First-principles data

[r²SCAN] ZrW3Zn in P4mm: shear modulus μ = 93 GPa, tensile modulus = 240 GPa
[HSE] ZrMo3O8 in P-3m1, no. 164: calculated minimum direct band gap = 1.76 eV
[r²SCAN] MoSi2CN3 in Pnma, no. 62: formation energy per atom = -0.64 eV atom⁻¹
[r²SCAN+U+rVV10] orthorhombic CuGeO3 in Pmma, (001) surface: specific surface energy = 0.41 J/m2
[r²SCAN] Zn16Sn8Si8BiP31 in P1, no. 1: shear modulus μ = 49 GPa, tensile modulus = 121 GPa
[r²SCAN+rVV10] Cs2ScHfO3N in P21/m: formation energy per atom = -2.58 eV atom⁻¹
[DD-r²SCANH with spin-orbit coupling] Cd2Ga2Te5 in C2, no. 5: calculated bandgap = 1.69 eV
[HSE] ZnIn2GeN4 in I-42m, no. 121: calculated bandgap = 1.53 eV
[r²SCAN+U+rVV10] Cu2Ti5O12 in P21/c: formation energy per atom = -2.72 eV atom⁻¹
[optB86b-vdW] 2H-YCuO2 in P63/mmc: formation energy per atom = -2.53 eV atom⁻¹
[r²SCAN] TiTa4N5 in R-3m, no. 166, (01-15) facet: specific surface energy = 2.49 J/m2
[r²SCAN] Lu2SnS4 in Pnma, (101) surface: r²SCAN adsorption energy of H2O = -1.63 eV
[r²SCAN] ordered Ta0.5Nb0.5C in P-6m2, no. 187: magnetic moment per atom = 0.00 μ_B/atom
[r²SCAN] La2Ni3PdSb4 in Pccm: magnetic moment per atom = 0.00 μ_B/atom
[r²SCAN+rVV10] TlZn2Cl5 in Fd-3m, no. 227: volume per atom = 27.3 A^3/atom
[B3LYP] Bi5GaSi6O21 in C2, no. 5: formation energy per atom = -2.23 eV atom⁻¹